Simulation summary

Calculations on orthorhombic ZnSnN2 (Pna2_1) (temperature: 300) with r2SCAN yield a r2SCAN-BTE phonon thermal conductivity at 300 K, maximised over all directions of 46.52 W/(m K), an isotropic average of the lattice thermal conductivity tensor at 300 K without isotopic disorder (phonon Boltzmann equation, r2SCAN meta-GGA) of 53.07 W/(m K), a 4ph scattering rate Γ_4ph normalised by the total rate for heat-carrying modes at 300 K (BTE with r2SCAN force constants) of 6 % and a phonon mean free path at 50% cumulative lattice thermal conductivity at 300 K (BTE, r2SCAN) of 283.4 nm.
With r2SCAN, harmonic, we obtain for L21 GdAg2In an upper-to-lower edge frequency ratio of the lowest phonon band gap (r2SCAN, 1 if no gap) of 1, a maximum phonon wavenumber at the r2SCAN level of 145 1/cm and a r2SCAN-calculated lowest optical vibrational frequency at Γ (minus sign for imaginary modes) of 88 1/cm.
With r2SCAN+rVV10, we obtain for Ba3Sn4F2 (I4/mmm) an integrated solar absorptance A_sol of an optically flat surface of 35 %, a plasmonic quality factor −ε_1/ε_2 at 633 nm of 1.20, a reflectivity at 633 nm of 66 %, a luminous transmittance in daylight (10 nm film) of 62 % and a 633 nm reflectivity contrast between light polarizations of 53 points.
With a fit to the RPA's screening (on r2SCAN's bands), we obtain for SrBiO2Br (Cmcm) an inverse screening length μ of 1.27 Å⁻¹.
With r2SCAN+rVV10, we obtain for Ba2HgCdTe4 (P2_1/m) an average volume per atom of 36.5 Å3/atom.
Calculations on La6LuIn (Fm-3m) with r2SCAN yield an enthalpy of formation of -0.16 eV atom⁻¹.
With PBEsol, we obtain for TiP (Fm-3m) a magnetization M of 0.00 μ_B/atom.
With G0W0 with spin-orbit coupling, we obtain for Ra2P2Se6 (P2_1/c) a calculated E_gap of 3.54 eV.
With time-dependent LDA, we obtain for double perovskite Cs2NaFeCl6 an energy of the dominant peak in the electron energy-loss spectrum from time-dependent DFT of 22.2 eV.
With r2SCAN, we obtain for Cd3TeO6 (R3) a m_e* of 0.22 m₀.
With isotropic Eliashberg theory in r2SCAN, we obtain for Ti5AlC3H (P3m1) a r2SCAN-based critical temperature within the isotropic Migdal–Eliashberg formalism of 0.6 K.
Calculations on Ta2MoH2 (C2/m) with r2SCAN yield a crystallographic density D_x of 13.49 g/cm3, an E_compound − E_competing phases of 37 meV/atom and a total DOS at the Fermi energy of 0.25 per eV per atom.
Calculations on Th3NiGa2Al3 (P-62m) with phonons alone in r2SCAN, at 300 K yield an electronic mean free path ℓ at T = 300 K calculated with r²SCAN of 3.6 nm.
With r2SCAN, we obtain for NaPd3SnSi (Imm2) a width of the photon-energy range with indefinite permittivity of 0.00 eV, a chroma of 4, a L* of 75, an a* of 2, a CIELAB yellow-blue coordinate b* of 4 and a plasma energy (minimum over polarisation directions) of 2.63 eV.
Calculations on Sr3Hg8Tl3Te2 (R-3m) with r2SCAN+rVV10 yield an enthalpy of formation of -0.60 eV atom⁻¹.
Calculations on Li2NiSn (F-43m) with r2SCAN yield a width of the photon-energy range with indefinite permittivity of 0.00 eV, a chroma of 13, a L* of 73, an a* of 12, a CIELAB yellow-blue coordinate b* of 3 and a plasma energy (minimum over polarisation directions) of 6.57 eV.